Crystal	Symmetry	Case	Theory	Remark	Result
polar orthorhombic zirconium(IV) oxide	-	B on the Zr site (B_Zr)	HSE06	this charge state isn't settled	distance from the B atom to its nearest neighbour, O (charge +3) 1.35 Å; displacement of the B atom from the lattice site (charge +3) 1.23 Å
Aurivillius-phase strontium bismuth tantalum oxide	Cmc2₁	B on the Ta site (B_Ta)	DD-RSH-CAM	this charge state isn't settled	distance from the B atom to its nearest neighbour, O (charge +4) 1.37 Å; displacement of the B atom from the lattice site (charge +4) 1.15 Å; distance from the B atom to its nearest neighbour, O (charge +3) 1.37 Å; displacement of the B atom from the lattice site (charge +3) 1.25 Å; distance from the B atom to its nearest neighbour, O (charge +2) 1.36 Å; displacement of the B atom from the lattice site (charge +2) 1.19 Å